Simulation summary

According to r2SCAN, an O atom (neighbours In at 2.08 Å (which has 5 O), In at 2.21 Å (6 O), In at 2.28 Å (6 O), In at 2.61 Å (5 O); 3.07 Å from the defect) at an O vacancy holding one H (charge +1; as H on metal; the missing O was bonded to 3 In; nearest metals In at 2.1 Å, In at 2.3 Å, In at 2.5 Å, In at 3.1 Å and In at 3.2 Å) in amorphous In-Zn oxide (In:Zn = 5:1) (remark: not checked against measurements; a learned potential made the glass; without the cell's charged background, about 0.2 eV higher per unit of positive charge; with the core hole its sign may differ) has an initial-state O 1s binding-energy shift (relative to its element's mean in the defect-free film) of 0.01 eV and an initial-state O 1s binding-energy shift (relative to the same atom without the defect) of 0.33 eV. According to r2SCAN, an O atom (neighbours In at 2.09 Å (which has 6 O), In at 2.09 Å (5 O), In at 2.23 Å (5 O); 3.59 Å from the defect) at an O vacancy (charge +2; the missing O was bonded to 3 In; nearest metals In at 2.5 Å, In at 2.9 Å, In at 3.2 Å, In at 3.6 Å and In at 3.8 Å) in a-In2O3 (remark: not checked against measurements; a learned potential made the glass; includes a lasting rearrangement of the glass; without the cell's charged background, about 0.2 eV higher per unit of positive charge; with the core hole its sign may differ) has an initial-state O 1s binding-energy shift (relative to its element's mean in the defect-free film) of -0.28 eV and an initial-state O 1s binding-energy shift (relative to the same atom without the defect) of -0.51 eV. According to r2SCAN, an O atom (bonded to 4 In; 3.39 Å from the defect) at interstitial H (charge -1; as a hydroxyl; nearest metals In at 2.6 Å, In at 2.6 Å, In at 2.6 Å, In at 2.8 Å and In at 3.1 Å) in a-InGaO (In:Ga = 3:1) (remark: not checked against measurements; a learned potential made the glass; it may ionize in a larger cell; metals trap two of the electrons, and in HSE06 such forms are almost never as stable as charge +1; includes a lasting rearrangement of the glass; without the cell's charged background, about 0.2 eV higher per unit of positive charge; with the core hole its sign may differ) has an initial-state O 1s binding-energy shift (relative to its element's mean in the defect-free film) of -0.34 eV and an initial-state O 1s binding-energy shift (relative to the same atom without the defect) of -0.12 eV. At the r2SCAN level, an O atom (bonded to 3 In; 2.50 Å from the defect) at an O vacancy holding one H (charge -1; as H on metal; the missing O was bonded to 1 In, 1 Ga and 1 Zn; nearest metals Ga at 1.4 Å, In at 1.8 Å, Zn at 2.2 Å, In at 3.2 Å and Zn at 3.3 Å) in In-Ga-Zn oxide (amorphous, 4:2:3 metal atomic ratio) (remark: not checked against measurements; a learned potential made the glass; it may ionize in a larger cell; metals trap two of the electrons, and in HSE06 such forms are almost never as stable as charge +1; without the cell's charged background, about 0.2 eV higher per unit of positive charge; with the core hole its sign may differ) shows an initial-state O 1s binding-energy shift (relative to its element's mean in the defect-free film) of -0.10 eV and an initial-state O 1s binding-energy shift (relative to the same atom without the defect) of -0.05 eV. At the r2SCAN level, an O atom (bonded to 2 In and 2 Zn; 2.40 Å from the defect) at an O vacancy holding two H (charge 0; as two H on metals; the missing O was bonded to 1 In, 1 Ga and 1 Zn; nearest metals Zn at 1.9 Å, Ga at 1.9 Å, In at 2.3 Å, Zn at 3.4 Å and Zn at 3.5 Å) in In-Ga-Zn oxide (amorphous, 5:1:6 metal atomic ratio) (remark: not checked against measurements; a learned potential made the glass; with the core hole its sign may differ) shows an initial-state O 1s binding-energy shift (relative to its element's mean in the defect-free film) of -0.43 eV and an initial-state O 1s binding-energy shift (relative to the same atom without the defect) of 0.06 eV. At the r2SCAN level, an O atom (bonded to 1 In and 2 Ga; 3.85 Å from the defect) at an O vacancy (charge 0; the missing O was bonded to 2 Ga and 2 Zn; nearest metals Ga at 1.5 Å, Ga at 1.6 Å, Zn at 2.5 Å, Zn at 3.3 Å and Zn at 3.6 Å) in amorphous InGaZnO4 of low density (5.24 g/cm³) (remark: not checked against measurements; a learned potential made the glass; with the core hole its sign may differ) shows an initial-state O 1s binding-energy shift (relative to its element's mean in the defect-free film) of 0.00 eV and an initial-state O 1s binding-energy shift (relative to the same atom without the defect) of -0.18 eV. According to r2SCAN, an O atom (bonded to 3 Ga; 2.64 Å from the defect) at an O vacancy holding one H (charge +1; as H on metal; the missing O was bonded to 3 Ga; nearest metals Ga at 1.7 Å, Ga at 2.5 Å, Ga at 2.6 Å, Ga at 3.6 Å and Ga at 3.6 Å) in a-Ga2O3 (remark: not checked against measurements; a learned potential made the glass; includes a lasting rearrangement of the glass; without the cell's charged background, about 0.2 eV higher per unit of positive charge; with the core hole its sign may differ) has an initial-state O 1s binding-energy shift (relative to its element's mean in the defect-free film) of 0.15 eV and an initial-state O 1s binding-energy shift (relative to the same atom without the defect) of 0.07 eV. At the r2SCAN level, an O atom (bonded to 1 In and 3 Zn; 2.78 Å from the defect) at an O vacancy (charge +2; the missing O was bonded to 1 In and 3 Zn; nearest metals Zn at 2.1 Å, In at 2.2 Å, Zn at 2.3 Å, Zn at 2.4 Å and In at 3.4 Å) in a-InZnO (In:Zn = 1:3) (remark: not checked against measurements; a learned potential made the glass; includes a lasting rearrangement of the glass; without the cell's charged background, about 0.2 eV higher per unit of positive charge; with the core hole its sign may differ) shows an initial-state O 1s binding-energy shift (relative to its element's mean in the defect-free film) of 0.17 eV and an initial-state O 1s binding-energy shift (relative to the same atom without the defect) of 0.21 eV. According to r2SCAN, an O atom (bonded to 1 In, 1 Ga and 1 Zn; 1.98 Å from the defect) at interstitial H (charge +1; as a hydroxyl; nearest metals Ga at 2.4 Å, Ga at 2.4 Å, Zn at 2.4 Å, Ga at 2.7 Å and Zn at 2.9 Å) in In-Ga-Zn oxide (amorphous, 1:2:1 metal atomic ratio) (remark: not checked against measurements; a learned potential made the glass; without the cell's charged background, about 0.2 eV higher per unit of positive charge; with the core hole its sign may differ) has an initial-state O 1s binding-energy shift (relative to its element's mean in the defect-free film) of -0.34 eV and an initial-state O 1s binding-energy shift (relative to the same atom without the defect) of 0.15 eV. At the r2SCAN level, an O atom (bonded to 1 Ga and 3 Zn; 2.84 Å from the defect) at an O vacancy holding one H (charge -1; as H on metal; the missing O was bonded to 1 In and 2 Zn; nearest metals Zn at 1.6 Å, Zn at 1.9 Å, In at 2.0 Å, Zn at 3.0 Å and Zn at 3.1 Å) in amorphous In-Ga-Zn oxide (In:Ga:Zn = 1:1:2) (remark: not checked against measurements; a learned potential made the glass; it may ionize in a larger cell; metals trap two of the electrons, and in HSE06 such forms are almost never as stable as charge +1; without the cell's charged background, about 0.2 eV higher per unit of positive charge; with the core hole its sign may differ) shows an initial-state O 1s binding-energy shift (relative to its element's mean in the defect-free film) of 0.14 eV and an initial-state O 1s binding-energy shift (relative to the same atom without the defect) of -0.03 eV. According to r2SCAN, an O atom (bonded to 1 Ga and 2 Zn; to 1 Ga and 3 Zn without the defect; 2.94 Å from the defect) at an O vacancy (charge 0; the missing O was bonded to 2 Ga and 2 Zn; nearest metals Zn at 1.6 Å, Ga at 1.6 Å, Zn at 2.2 Å, Ga at 2.3 Å and Ga at 3.2 Å) in a-GaZnO (Ga:Zn = 5:1) (remark: not checked against measurements; a learned potential made the glass; with the core hole its sign may differ) has an initial-state O 1s binding-energy shift (relative to its element's mean in the defect-free film) of -0.59 eV and an initial-state O 1s binding-energy shift (relative to the same atom without the defect) of -0.13 eV. According to r2SCAN, an O atom (bonded to 2 In and 2 Zn; 3.62 Å from the defect) at an O vacancy (charge +2; the missing O was bonded to 3 In and 2 Zn; nearest metals In at 2.5 Å, In at 2.5 Å, Zn at 2.5 Å, In at 2.6 Å and Zn at 2.7 Å) in a-InZnO (In:Zn = 1:5) (remark: not checked against measurements; a learned potential made the glass; without the cell's charged background, about 0.2 eV higher per unit of positive charge; with the core hole its sign may differ) has an initial-state O 1s binding-energy shift (relative to its element's mean in the defect-free film) of 0.13 eV and an initial-state O 1s binding-energy shift (relative to the same atom without the defect) of 0.25 eV.